C<sub>10</sub>H<sub>20</sub>N<sub>2</sub>NiS<sub>4</sub> (P2<sub>1</sub>/c)
functional: r2SCAN+rVV10
electron effective mass m*: 19.00 m_0